First-principles data

compound & space group & case & functional & remark & result & observed \\
\hline
hexagonal TaWCo₆ & #187 & ferromagnetic (0001) planes stacked antiferromagnetically & PBE & - & theoretical density 12.64 g cm⁻³; average distance from each atom to its closest neighbor 2.492 angstrom & - \\
cubic KAgVF₆ & #216 & - & PET-OMat-S (machine-learned potential) & - & V/N 17.9 Å³/atom & - \\
rhombohedral Li₄AsF & #166 & - & PET-MAD-S 1.6 (machine-learned potential) & - & V/N 13.2 Å³/atom & - \\
Sn4S7Se & R3m & - & LDA & doubtful & reciprocal of the direction-averaged inverse hole effective mass 0.749 m₀ & - \\
tetragonal Na₃In & #139 & at a pressure of 4 GPa & PBEsol & - & V/N 23.9 Å³/atom & - \\
HgZnSeTe & P3m1 & - & PBE & doubtful & second-order elastic constant C44 15.60 GPa; Poisson's ratio (Voigt–Reuss–Hill average) 0.342; longitudinal wave velocity of the polycrystalline aggregate 3.176 km s⁻¹; polycrystalline transverse sound velocity 1.556 km s⁻¹; θ_D^el 168.4 K & - \\
wurtzite MgO & P63mc & - & PBE0@PBE & - & calculated E_gap 5.78 eV & MgO (Fm-3m): band gap = 8.0 eV (probably optical gap) \\
Pt2BC2 & I4/mmm & - & RPBE & - & near-Fermi-level density of states (DOS, window half-width ≈ 0.2 eV) 0.425 states/eV per atom & - \\
cubic Eu₂HgIn & #225 & - & PBE & - & a 7.843 angstrom; theoretical density 8.527 g cm⁻³; average distance from each atom to its closest neighbor 3.396 angstrom & - \\
Ti2TaNbW4 & P2/m & -0.75% uniaxial strain along [100] & PBEsol & - & distance from Ti to its farthest first-shell neighbor 2.756 angstrom; average transverse strain 0.270 % & - \\
Hf4ZrSe10 & P-3m1 & +2.4% biaxial strain in the (0001) plane, other dimensions held & HSE06@PBE & - & calculated lowest direct bandgap 1.942 eV & - \\
Hf4SSe6Te & P3m1 & - & r2SCAN & - & near-Fermi-level density of states (DOS, window half-width ≈ 0.4 eV) 0.095 states/eV per atom & - \\